Simulation summary

Ta<sub>2</sub>Mn<sub>3</sub>Al [P4/mmm, tetragonal] was studied in HSE06, where its net magnetic moment μ equals 0.3 μ_B/atom.

Ag<sub>2</sub>CuF<sub>4</sub> [Cmce, orthorhombic] ((001) biaxial strain, ε<sub>∥</sub> = +1%, ε<sub>⊥</sub> = 0) was studied in r²SCAN, where its net magnetic moment μ equals 0.1 μ_B/atom.

Within PBEsol, DyNiAl<sub>2</sub> [Cmcm, orthorhombic] is found to have a net magnetic moment μ of 1.2 μ_B/atom.

Within WC, Ni<sub>2</sub>Co<sub>3</sub>Ge [P-3m1, trigonal] is found to have a net magnetic moment μ of 0.7 μ_B/atom.

MnCo3Pt2Ni2 [P-4m2] (at 16 GPa) was studied in PBEsol, where its net magnetic moment μ equals 1.1 μ_B/atom.

Within vdW-DF2, Ba2LaO6Ru [R-3] is found to have a net magnetic moment μ of 0.3 μ_B/atom.

CrRh<sub>4</sub> [I4/m, tetragonal] ((001) biaxial strain, ε<sub>∥</sub> = -3%, ε<sub>⊥</sub> = 0) was studied in MS-B86bl, where its net magnetic moment μ equals 0.4 μ_B/atom.

Within SCAN+rVV10, NiCo4Pd [P3m1] is found to have a net magnetic moment μ of 1.4 μ_B/atom.

Within r²SCAN, TiMnCo<sub>4</sub>Pb<sub>2</sub> [P4/nmm, tetragonal] (in the TiMnCo<sub>4</sub>Sn<sub>2</sub> lattice) is found to have a net magnetic moment μ of 0.9 μ_B/atom.

Th3P4-type U<sub>3</sub>Sb<sub>4</sub> (+2.4% equibiaxial strain in (111)) was studied in MS1, where its net magnetic moment μ equals 0.9 μ_B/atom. In the lab, unstrained U3Sb4 (Th3P4 type, I-43d) shows a saturation moment per atom of 0.669 μB.

Within r²SCAN, Pt<sub>7</sub>Co<sub>4</sub> [P-1, triclinic] is found to have a net magnetic moment μ of 1.0 μ_B/atom.

Within OFR2, K<sub>2</sub>FeSe<sub>2</sub>O<sub>6</sub> [R-3m, rhombohedral] is found to have a net magnetic moment μ of 0.4 μ_B/atom.

Fe7Co2Al3 [C2/m] was studied in LDA, where its net magnetic moment μ equals 1.2 μ_B/atom.

Within r2SCAN+SOC, ReZrSe<sub>4</sub> [Cmmm, orthorhombic] is found to have a net magnetic moment μ of 0.3 μ_B/atom.

Within HSE06, LaFe<sub>2</sub>Si [P6<sub>3</sub>/mmc, hexagonal] (remark: doubtful: the cell isn't fully relaxed) is found to have a net magnetic moment μ of 1.3 μ_B/atom.

Co4PtPd2Ni3 [P4mm] (at 20 GPa) was studied in AM05, where its net magnetic moment μ equals 1.0 μ_B/atom.

Ba<sub>2</sub>MnSe<sub>4</sub> [Fmmm, orthorhombic] was studied in r²SCAN (remark: not the ground state), where its net magnetic moment μ equals 0.0 μ_B/atom.

Within mBJ, Fe<sub>2</sub>BiNbO<sub>6</sub> [R3, rhombohedral] is found to have a net magnetic moment μ of 0.8 μ_B/atom.

FePt<sub>3</sub>Ni<sub>2</sub> [P-1, triclinic] (atomic ordering with P-1 symmetry) was studied in r²SCAN, where its net magnetic moment μ equals 1.0 μ_B/atom.

DyPtSb [I-4m2, tetragonal] (external pressure of 3 GPa) was studied in PBEsol+SOC, where its net magnetic moment μ equals 0.0 μ_B/atom.

Within rVV10, MgCu2Cl6 [C2/m] is found to have a net magnetic moment μ of 0.2 μ_B/atom.

Within PBEsol, TiCoIrAl [P4<sub>2</sub>22, tetragonal] is found to have a net magnetic moment μ of 0.2 μ_B/atom.

Within PBEsol, VFe<sub>2</sub>C [Pna2<sub>1</sub>, orthorhombic] is found to have a net magnetic moment μ of 0.3 μ_B/atom.

CsReCl<sub>6</sub> [R-3m, rhombohedral] (external pressure of 3 GPa) was studied in TPSS, where its net magnetic moment μ equals 0.3 μ_B/atom.

Within HSE06, NiTaF<sub>6</sub> [I4/mmm, tetragonal] is found to have a net magnetic moment μ of 0.1 μ_B/atom.

MoMn<sub>2</sub>Ga [Fm-3m, cubic] was studied in r2SCAN+rVV10 (remark: doubtful), where its net magnetic moment μ equals 1.4 μ_B/atom.

Within BEEF-vdW, PbMnCdF<sub>6</sub> [P312, trigonal] is found to have a net magnetic moment μ of 0.6 μ_B/atom.

MnAg2Sn [Fm-3m] was studied in optB86b-vdW+SOC, where its net magnetic moment μ equals 1.0 μ_B/atom.

TaCo<sub>5</sub>Zn<sub>4</sub> [P4/mmm, tetragonal] (in the TaPd<sub>5</sub>Zn<sub>4</sub> lattice) was studied in LDA, where its net magnetic moment μ equals 0.3 μ_B/atom.

Within HSE06, manganese mononitride [I4/mmm, tetragonal] is found to have a net magnetic moment μ of 0.0 μ_B/atom.

Within r²SCAN, AgNi<sub>2</sub>IO<sub>6</sub> [R3, rhombohedral] (+1% equibiaxial strain in (0001)) (remark: not the ground state) is found to have a net magnetic moment μ of 0.4 μ_B/atom.

Within OFR2, TiMoPt<sub>4</sub>Ag<sub>2</sub> [P-4m2, tetragonal] is found to have a net magnetic moment μ of 0.5 μ_B/atom.